Computed values

When Cu₃InSn₄Sr₂ [P4̄m2, no. 115] is calculated with DFT-r2SCAN, the electronic density of states at the Fermi level N(E_F) is 0.30 per eV per atom.
When GeRu₅V₂ [Pbam, no. 55] is calculated with DFT-r2SCAN, the electronic density of states at the Fermi level N(E_F) is 0.52 per eV per atom.
We ran DFT-r2SCAN on LaNi₆Y₂ [P6/mmm, no. 191] and found that its electronic density of states at the Fermi level N(E_F) is 0.40 per eV per atom.
When CrPt₃Rh₂ [Fddd, no. 70] is calculated with DFT-r2SCAN, the electronic density of states at the Fermi level N(E_F) is 1.15 per eV per atom.
When Ba4In2N [I41/amd] is calculated with DFT-r2SCAN, the electronic density of states at the Fermi level N(E_F) is 0.55 per eV per atom.
We ran DFT-r2SCAN on TiV₂W₂ [P2₁/m, no. 11] and found that its electronic density of states at the Fermi level N(E_F) is 1.05 per eV per atom.
We ran r2SCAN+U on CoCu₂O₄ [Fd3̄m, no. 227] and found that its electronic density of states at the Fermi level N(E_F) is 0.027 per eV per atom.
When NiPt₂Si [Fmmm, no. 69] is calculated with DFT-r2SCAN, the electronic density of states at the Fermi level N(E_F) is 0.26 per eV per atom.
We ran DFT-r2SCAN on NiSn₄Y₂ [Amm2, no. 38] and found that its electronic density of states at the Fermi level N(E_F) is 0.37 per eV per atom.
When Ag₂GaGeSr [Imm2, no. 44] is calculated with DFT-r2SCAN, the electronic density of states at the Fermi level N(E_F) is 0.37 per eV per atom.
We ran DFT-r2SCAN on Cu₃LaO₇Sr₂ [Pmmm, no. 47] and found that its electronic density of states at the Fermi level N(E_F) is 0.19 per eV per atom.
We ran DFT-r2SCAN on L12 Pt₃Pu and found that its electronic density of states at the Fermi level N(E_F) is 1.11 per eV per atom.
We ran DFT-r2SCAN on Co₂Ir [P6/mmm, no. 191] and found that its electronic density of states at the Fermi level N(E_F) is 0.61 per eV per atom.
When Zr3RuCu2 [P4/mmm] is calculated with DFT-r2SCAN, the electronic density of states at the Fermi level N(E_F) is 0.61 per eV per atom.
When Ag₆AuZn₂ [C2/m, no. 12] is calculated with DFT-r2SCAN, the electronic density of states at the Fermi level N(E_F) is 0.26 per eV per atom.
When Ta2Se2S [P21/m] is calculated with DFT-r2SCAN, the electronic density of states at the Fermi level N(E_F) is 0.34 per eV per atom.
When Fe₂LaSi [R3̄m, no. 166] is calculated with DFT-r2SCAN, the electronic density of states at the Fermi level N(E_F) is 0.45 per eV per atom.
When Au3In2Bi [Cmcm] is calculated with DFT-r2SCAN, the electronic density of states at the Fermi level N(E_F) is 0.30 per eV per atom.
We ran DFT-r2SCAN on La2Rh4GeP3 [P-4m2] and found that its electronic density of states at the Fermi level N(E_F) is 0.59 per eV per atom.
We ran r2SCAN+U on Sr2FeSnO6 [Fm-3m] and found that its electronic density of states at the Fermi level N(E_F) is 0.15 per eV per atom.
We ran DFT-r2SCAN on ScAgAuGa [F-43m] and found that its electronic density of states at the Fermi level N(E_F) is 0.34 per eV per atom.
We ran DFT-r2SCAN on LaRhPtSb2 [P4/nmm] and found that its electronic density of states at the Fermi level N(E_F) is 0.41 per eV per atom.
We ran DFT-r2SCAN on Au₂Ni₄Sn₇ [C2/m, no. 12] and found that its electronic density of states at the Fermi level N(E_F) is 0.34 per eV per atom.
We ran DFT-r2SCAN on Co₂Hf₃Sc [Pmc2₁, no. 26] and found that its electronic density of states at the Fermi level N(E_F) is 0.78 per eV per atom.